amorphous InGaZnO4, H atom (neighbours Ga at 1.57 Å (which has 3 O); nearest O at 2.62 and 2.77 Å) at an O vacancy holding one H (charge +1; as H on metal; the missing O was bonded to 1 In, 1 Ga and 2 Zn; nearest metals Ga at 1.9 Å, In at 2.3 Å, Zn at 2.6 Å, Zn at 3.1 Å and In at 3.6 Å) / LAK on r²SCAN geometries (remark: such values missed their lab check, which had only other elements; a learned potential made the glass; includes a lasting rearrangement of the glass) / ²H QCC (C_Q): 0.076 MHz / EFG asymmetry parameter η: 0.13